DFT (PBE) predicts that Ti2V2AlN3 (titanium vanadium aluminum nitride) in P6_3mc (at 8 gigapascals) has a density of states within about 0.4 eV of the Fermi level of 0.557 states/eV per atom.
DFT (PBE) gives thiospinel CoNi2S4 in Fd-3m (-2% equibiaxial strain in (100)) a density of states within about 0.4 eV of the Fermi level of 0.540 states/eV per atom, an energy relative to the unstrained cell of 7.520 meV/atom and a mean in-plane stress, positive in tension of -4.026 GPa.
PBE+D3(BJ) predicts that ordered Ta0.75Nb0.25S1.75Se0.25 in P3m1 ((0001) biaxial strain, ε_∥ = +3%, ε_⊥ = 0) (remark: doubtful) has a density of states within about 0.4 eV of the Fermi level of 0.679 states/eV per atom.
r2SCAN meta-GGA gives simple cubic germanium a density of states within about 0.4 eV of the Fermi level of 0.445 states/eV per atom and a highest zone-centre vibration of the computed cell of 135.6 cm⁻¹.
DFT (PBE) predicts that CdP2 (cadmium diphosphide) in Pa-3 has a density of states within about 0.4 eV of the Fermi level of 0.488 states/eV per atom and an energy relative to the P43212 structure of 327.7 meV/atom.
DFT (PBEsol) gives Sn in Pm-3m (started as R-3m) a density of states within about 0.4 eV of the Fermi level of 0.551 states/eV per atom.
DFT (PBE) gives VTaO4 (vanadium tantalum oxide) in Pnc2 a density of states within about 0.4 eV of the Fermi level of 0.381 states/eV per atom, a spin polarisation near the Fermi level of 99.52 % and a largest spin moment on one atom of 1.769 μB.
RPBE gives NbW3S3Se5 in Cm (remark: doubtful) a density of states within about 0.4 eV of the Fermi level of 0.267 states/eV per atom.